Simulation summary

Zr5Ga2C3 (R-3m), dilute Cu solute
functional: r²SCAN
relaxation volume of the Cu solute: -1.1 Å3